Calculated properties

## rhombohedral ordered Ga₀.₅Al₀.₅N [R3̄m, rhombohedral]
HSE06@PBE results
computed smallest direct gap: 3.897 eV

## trigonal zirconium disulfide [P3̄m1, trigonal], atomically thin sheet, layer count 2
LDA results
computed smallest direct gap: 1.523 eV

## orthorhombic Si₂CN₄(100) slab [Aea2, orthorhombic], 11.1 Å thick film
PBE0@PBE results
computed smallest direct gap: 5.904 eV

## tetragonal hafnium oxide(100) slab, 3.6 Å thick film
HSE06@PBE results
computed smallest direct gap: 5.757 eV
measured: bulk HfO2 (phase not stated): smallest direct gap 5.9 eV